Simulation summary

Calculations on the (100) surface of V2Rh5Si (space group Pbam) with r2SCAN meta-GGA yield a surface energy σ of 2.32 J m⁻².